Simulation summary

## interstitial H near the SiO2/GaN(1-100) interface, distance to interface 1 = 3.3 Å, in a-SiO2, CN(O) = 1 at q = +1, CN(Si) = 1 at q = -1
HISS results
remark: one site in one model; one charge is only metastable; its depth differs with its charge; the same calculation in HSE06 missed its lab check
transition level above valence band of GaN (+1/0): 5.25 eV

## GaN (gallium nitride), interstitial Ta atom (Ta_i), net magnetization 0 μB (q = +3), 1 μB (q = +2)
r2SCAN meta-GGA results
remark: the same atoms are lower as another defect; from an extrapolated curve; such barriers missed their lab check, and real ones can be far lower
classical capture barrier from the configuration-coordinate curves (electron capture at charge +3): 0.00 eV
Marcus capture barrier (electron capture at charge +3): 0.00 eV
Marcus capture barrier (hole capture at charge +2): 0.54 eV

## 3C-SiC (space group F-43m), B on Si's site next to B on Si's site, 3C polytype, charge 0, Cs symmetry, local vibrational mode: the 2nd highest of 4, mostly of atoms other than the defect's B and B, in a phonon gap
HSE06 at r²SCAN's lattice results
remark: its lab check passed, but had no case like this
harmonic wavenumber: 726 cm-1

## pre-reaction complex of the gas-phase ligand exchange TaH(CH3)2Cl2 + AlH3 → TaH2(CH3)Cl2 + AlH2(CH3), spin multiplicity 1
PW6B95-D3(BJ)//ωB97X-D3(BJ) results
remark: not checked against measurements
enthalpy at 298 K relative to the separated reactants: -117.7 kJ/mol

## clean (100) surface of MgO, one impact of a neutral 50 eV Ar atom, incident along the normal, aimed at a point 0.1 Å from the middle of the widest gap between the top atoms, on a line that passes 1.40 Å from O at the top and 1.45 Å from Mg at the top, slab at 0 K, depths below the host's highest atom, negative above it
r²SCAN molecular dynamics results
remark: one trajectory, not a mean
depth of the projectile (at 0.8 fs): -3.77 Å
depth of the projectile (at 5 fs): -3.12 Å
depth of the projectile (at 9.2 fs): -2.47 Å
depth of the projectile (at 13.4 fs): -1.82 Å
depth of the projectile (at 17.8 fs): -1.18 Å
depth of the projectile (at 21.8 fs): -0.67 Å

## shorted capacitor of tetragonal (P42/nmc) Hf0.5Zr0.5O2 (100) between O-ended RuO2(100) electrodes, 8 cation planes thick, ordered alloy, clamped to the polar phase's lattice, pseudocubic indices, fourfold axis in the plane along the polar phase's long axis, rutile RuO2 strained to fit the film, abrupt single-domain model, at the wider of its two interfaces
r²SCAN+rVV10 results
remark: not checked against measurements; an electrode reconstructed; the film reconstructed here
areal density of contacts from the film's Hf to the electrode's O: 5.0 per nm²
shortest length of contacts from the film's Hf to the electrode's O: 2.09 Å
mean length of contacts from the film's Hf to the electrode's O: 2.18 Å
areal density of contacts from the film's Hf to the electrode's Ru: 8.8 per nm²
shortest length of contacts from the film's Hf to the electrode's Ru: 2.87 Å
mean length of contacts from the film's Hf to the electrode's Ru: 3.42 Å

## diamond (carbon), substitutional Se (Se_C), charge -1, spin 1/2, about Cs symmetry, nucleus: C with 3 C at 1.51 to 1.52 Å and 1 Se at 1.87 Å, 1.87 Å from the atom with the most spin, the higher in isotropic coupling's size of 2 such
HSE06 hybrid DFT results
remark: this charge is never the stable one; probably depends on the cell's size
isotropic ¹³C hyperfine coupling a: 148 MHz
axial ¹³C hyperfine coupling b (A∥ = a + 2b): 9.09 MHz
net spin on the atom (in its Voronoi cell): 0.095 electrons
net s spin on the atom (in its PAW sphere): 0.020 electrons
net p spin on the atom (in its PAW sphere): 0.051 electrons

## InGaZnO4 in the amorphous phase, O atom (bonded to 1 In, 1 Ga and 1 Zn; 3.99 Å from the defect) at an O vacancy holding one H (charge -1; as H on metal; the missing O was bonded to 2 In, 1 Ga and 1 Zn; nearest metals In at 1.8 Å, Zn at 1.9 Å, Ga at 2.3 Å, In at 2.6 Å and Zn at 3.0 Å)
HSE06 on r²SCAN geometries results
remark: such values missed their lab check; a learned potential made the glass; it may ionize in a larger cell; metals trap two of the electrons, and in HSE06 such forms are almost never as stable as charge +1
quadrupole coupling C_Q of ¹⁷O: 4.50 MHz

## In–O bond cleavage in InF2(H2O)-OIn(OH)2(H2O) (a cluster model of In2O3) by F⁻ in aqueous solution, 3 extra explicit H2O, [etchant] = 1 M, incoming ligand coordinates to the metal first
r²SCAN-D4/SMD//B3LYP-D4 results
remark: this method missed its lab check; includes the metal's uptake of water; the metal may hold too few waters; forms with a further bridge, which can be much lower, were left out
Gibbs energy of the reactant complex relative to the separated reactants (25 °C): -79.1 kJ/mol
Gibbs energy of the product complex relative to the separated reactants (25 °C): -58.0 kJ/mol

## α-Al2O3 (space group R-3c), Re on Al's site, net spin 1 μB at charge +3 and 2 μB at charge +2
HSE06 hybrid DFT results
transition level above valence band (+3/+2): 1.16 eV
transition level below conduction band (+3/+2): 6.95 eV

## interstitial hydrogen near the interface between Al2O3 and Si(001), interface 2 (lower (001) face of Si, against Al2O3), 7.9 Å into the Si, coordinated by 2 Si in charge state +1 and by 1 Si in charge state -1
HSE06 hybrid DFT results
remark: one site in one model; its depth differs with its charge; this method missed its lab check
effective correlation energy U (charge 0): -0.18 eV

## the reaction Ni(iPr-amd)2* → Ni(iPr-amd)* + iPr-amd* on Ni/Si-terminated NiSi(010) (axes b < a < c), iPr-amd: N,N'-diisopropylacetamidinate
RPBE//rev-vdW-DF2 results
remark: may include a sideways shift of the top layer, which this method favours
energy of the transition state relative to the gas-phase reactant: 0.10 eV

## O vacancy with one H inside, in amorphous InWO (cation ratio In:W = 14:1)
HSE06 hybrid DFT results
remark: a learned potential made the glass; not checked against measurements; only 6 of 12 sites gave a value; in r2SCAN it would probably ionise first at most sites
standard deviation over sites of the lowest single-hop barrier (charge +1, from H on metal to a hydroxyl): 0.14 eV

## amorphous In-Ga mixed oxide with a molar In-to-Ga ratio of 1:5, O atom (bonded to 1 In and 2 Ga at 1.89 to 2.17 Å), undefected host, quenched structure no. 4
LAK on r²SCAN geometries results
remark: such values missed their lab check; a learned potential made the glass
quadrupole coupling C_Q of ¹⁷O: 3.54 MHz

## In_5/ML-MoSe2 (ML = monolayer), most stable structure located, not reacted with the substrate
DFT (PBEsol) results
remark: the same calculation in r2SCAN+rVV10 missed its lab check; a larger cell may hold a lower, longer shape
binding energy per atom against isolated adatoms (positive if bound): 0.62 eV
energy to detach one atom as an isolated adatom: 0.68 eV
binding energy per atom against free atoms (positive if bound): 1.83 eV
energy to split into adsorbed clusters of 3 and 2 atoms: 1.62 eV

## alpha-quartz germanium dioxide (space group P3_121), F–Y complex (F_O–Y_Ge), charge -1, spin 1/2, about C1 symmetry, nucleus: Y with 3 O at 2.06 to 2.09 Å and 1 F at 2.16 Å, part of the defect, 3.11 Å from the atom with the most spin
HSE06 hybrid DFT results
remark: this charge is never the stable one; the isotropic part lacks core polarization
isotropic ⁸⁹Y hyperfine coupling a: -22.6 MHz
axial ⁸⁹Y hyperfine coupling b (A∥ = a + 2b): -2.78 MHz